r2SCAN+rVV10 gives Ge3O5 (P21/c) a ΔHf of -1.7 eV atom⁻¹.